First-principles data

compound & system & theory & remark & result \\
\hline
α-cristobalite SiO2(101) with 4.9 single silanols per nm² & band of the symmetric N-H stretch of NH2 bonded to Hf (one mode per cell) at the reacting site after the step O-HfCl3* + NH3 → O-HfCl2(NH2)* + HCl (earlier: HfCl4 binds at O-H and loses Cl as HCl), 1.6 nm² cell & r²SCAN+rVV10 & not checked against measurements; the product may have lower forms & IR intensity per cell from the dynamic dipole normal to the surface 1.6 km/mol \\
otherwise hydrogen-covered silicon (110) face & band of the Si-H stretch of SiH bonded to three Si (2 modes per cell) at the reacting site after the step Cl* + H* → HCl(g) (at two bonded surface atoms (Si-Cl and Ge-H)), 1.3 nm² cell & GGA-PBEsol & not checked against measurements; the product may have lower forms & IR intensity per cell from the dynamic dipole normal to the surface 18 km/mol \\
β-Si3N4(0001) with NH2 and NH coverages of 6.0 and 6.0 nm⁻² & band of the umbrella of CH3 bonded to Si (2 modes per cell) at the reacting site after the step N-H* + SiMe2(NMe2)2 → N-SiMe2(NMe2)* + HNMe2, 1.5 nm² cell & GGA-PBEsol & not checked against measurements; the product may have lower forms; rough, from few k-points & integrated IR absorption intensity per cell, summed over both in-plane polarisations 100 km/mol \\